First-principles data

[r²SCAN+U+rVV10] CsBiCo2Cl8 [R-3, no. 148]: abs(m_spin) on Co (SOC) = 2.55 Bohr magnetons
[r2SCAN] LaVSn3 [P63/mmc, no. 194]: abs(m_spin) on V (SOC) = 2.01 Bohr magnetons